Simulation summary

Crystal	Symmetry	System	Theory	Remark	Result
rhombohedral YOF	R-3m	interstitial Zn	DFT (r2SCAN)	-	Bader charge on Zn for defect charge state q = +2 1.30 e; Bader charge on Zn for defect charge state q = 0 0.22 e
(110) ZnF2	-	top Zn atom (originally bonded to 5 F) carrying 2 C2H5 (the surface has 2 F fewer), periodic surface cell, 1.65 nm² in area	r²SCAN+rVV10	a state may be metastable	Bader charge on Zn 0.85 e; total Bader charge of the ligands -0.77 e; outward shift of the Zn atom 2.91 Å; number of surface bonds retained by the Zn atom 0.0